[SCAN] NaH2S2O4 in C2, monoclinic, Se_S defect (2-fold site), on 1 of 8 sublattice sites (remark: doubtful: it includes the strain energy of another functional's geometry): substitution energy = 0.23 eV
[SOGGA] δ-Pd2Al3 in P-3m1, Ag substituting for Pd, 1 in 18: substitution energy = 1.69 eV
[optPBE-vdW] ZnO2 in Pa-3, Pd substituting for Zn, 1 in 16: substitution energy = 2.82 eV
[MACE-MPA-0 (machine-learned potential)] Au15AgIn4 in P4/mmm, tetragonal, Al_In defect (site 2 of 2), on 1 of 8 sublattice sites (remark: doubtful: this method may have relaxed the cell to another structure than the given one): substitution energy = -0.30 eV
[GGA-PBEsol] CuAu-type CuInS2, Bi_Cu defect, on 1 of 8 sublattice sites: substitution energy = 2.21 eV
[optPBE-vdW] Fe2CoSn3 in Cmmm, orthorhombic, Pt_Co defect, on 1 of 6 sublattice sites (remark: doubtful: it includes the strain energy of another functional's geometry): substitution energy = -0.35 eV
[HSE] AuGa in Pnma, orthorhombic, Ni_Au defect, on 1 of 16 sublattice sites: substitution energy = -0.26 eV
[GGA-PBEsol] L10 TiAl, Sb_Ti defect, on 1 of 16 sublattice sites: substitution energy = 0.88 eV
[r²SCAN] AsP, Sb_As defect in a sheet, on 1 of 16 sublattice sites: substitution energy = 0.23 eV
[r²SCAN] MgTiIrPt in I-4m2, tetragonal, Ni_Pt defect, on 1 of 8 sublattice sites: substitution energy = 1.35 eV
[optPBE-vdW] AlB2-type MoB2, Sc_Mo defect, on 1 of 8 sublattice sites: substitution energy = -2.98 eV
[r2SCAN+D3(BJ)-ATM] K2SiAs2 in Ibam, Se substituting for As, 1 in 12: substitution energy = -0.12 eV